Computed values

bare Mo(110), surface Mo atom (bonded to 10 Mo, and to N of the adsorbate; 0.1 Å above the adsorbate-free surface's top heavy atom) beside the adsorbed product of the step NMe2* → MeN=CH2* + H* (earlier: NMe2 is adsorbed alone), coverage 0.89 per nm²; r2SCAN+rVV10 (remark: the product may have lower forms); minimum bond distance r<sub>min</sub>(Mo–Mo) 2.65 angstrom; maximum bond distance r<sub>max</sub>(Mo–Mo) 3.18 angstrom; Mo(surface)-N(adsorbate) bond distance 2.20 angstrom